Rb₂SiF₂Cl₄ in C2/m by HSE06 hybrid DFT => density 2.664 g/cm³, mean distance to the nearest neighbour 2.249 Å, lattice constant a 11.62 Å, lattice constant b 7.119 Å, lattice constant c 7.064 Å, β of the conventional cell 126.1 °
InAuSb₂ in Cmmm by DFT (PBEsol) => bulk modulus 57 GPa
3R-tungsten(IV) sulfide in R3m, [112̄0] axis strained uniaxially by +3.6% by r2SCAN+D3(BJ) => calculated band gap 0.92 eV; vs expt.: unstrained WS2 (3R, R3m): optical gap 2.07 eV
ScRhPt₂ in P4/mmm, [100] axis strained uniaxially by -1% by PET-OMat-S (machine-learned potential) => volume 15.7 Å³/atom